HfO$_{6}$Pb$_{2}$Ti (P4mm)
functional: vdW-DF-C09
hole mass (harmonic mean over directions): 0.496 m_e

Al$_{4}$InN$_{8}$Sc$_{3}$ (R$\bar{3}$m)
functional: GGA-PBE
energy of formation: -1.2 eV/atom

Cd4SeTe3 (R-3m)
functional: GGA-PBE
calculated band gap: 0.0 eV

CdLuSn (F$\bar{4}$3m)
functional: GGA-PBE
energy of formation: -0.1 eV/atom

boron nitride (P6$_{3}$/mmc), starting prototype: NiAs
functional: GFN1-xTB (tight binding)
energy relative to the P-6m2 structure: 1863 meV/atom

Sb (Pm-3m), at 0.5 GPa
functional: WC+SOC
density of states within about 0.2 eV of the Fermi level: 0.477 states/eV per atom
mean Fermi velocity: 15.55 10⁵ m/s

RhAl5 (Amm2), +1.5% uniaxial strain along [010]
functional: MACE-MPA-0 (machine-learned potential)
energy relative to the unstrained cell: 1.054 meV/atom
uniaxial stress, positive in tension: 1.419 GPa

Li3P (P6/mmm)
functional: GGA-PBE
calculated band gap: 1.0 eV

Ga$_{2}$Ni$_{6}$Y$_{3}$ (Im$\bar{3}$m)
functional: GGA-PBE
lattice constant a: 8.891 Å

SnGe3Se2Te2 (Pm)
functional: LDA
volume: 25 Å³/atom

In$_{4}$SSe$_{2}$Te (P3m1)
functional: PBEsol0
calculated smallest direct gap: 1.534 eV

As$_{2}$Be$_{2}$Ca (P$\bar{3}$m1), -2% [0001] uniaxial strain
functional: r²SCAN
energy relative to the unstrained cell: 3.276 meV/atom
uniaxial stress, positive in tension: -2.921 GPa